{"compound": "monoclinic Ag2ZnRuO4", "space_group": "C2/m", "method": "r²SCAN", "remark": "the magnetic order is undecided", "net magnetic moment μ [Bohr magnetons per atom]": 0.0}
{"compound": "orthorhombic Sr2MnO3", "space_group": "Pca2_1", "method": "r²SCAN", "net magnetic moment μ [Bohr magnetons per atom]": 0.0}
{"compound": "A15 triniobium germanide", "space_group": "Pm-3n", "method": "r²SCAN", "remark": "the magnetic order is undecided", "net magnetic moment μ [Bohr magnetons per atom]": 0.1}
{"compound": "tetragonal ScNbFe2SiP", "space_group": "P4/nmm", "method": "r²SCAN", "net magnetic moment μ [Bohr magnetons per atom]": 0.0}
{"compound": "ZrNiPt", "space_group": "Pnma", "method": "r²SCAN", "net magnetic moment μ [Bohr magnetons per atom]": 0.0}
{"compound": "cubic titanium(II) oxide", "space_group": "Pm-3m", "method": "r²SCAN", "net magnetic moment μ [Bohr magnetons per atom]": 0.2}